Calculated properties

[r2SCAN] InGaZnO4 in the amorphous state, In atom (bonded to 5 O at 2.08 to 2.30 Å), melt-quench model no. 8, without defects (remark: such values missed their lab check, which had only other elements; a learned potential made the glass; the sign means little, as η is near 1): quadrupole coupling constant C_Q of ¹¹⁵In = -223 MHz, EFG asymmetry parameter η = 0.90